{"compound": "orthorhombic Sr3Ag3Au2", "space_group": "Cmcm", "method": "r2SCAN", "cell volume per atom [Å³/atom]": 26.8}
{"compound": "trigonal MgPd2CuGa2", "space_group": "P-3m1", "method": "r2SCAN", "partial DOS of Pd 4d states at E_F per eV and Pd atom": 0.19, "partial DOS of Cu 3d states at E_F per eV and Cu atom": 0.089, "partial DOS of Ga 4s states at E_F per eV and Ga atom": 0.084, "partial DOS of Ga 4p states at E_F per eV and Ga atom": 0.37}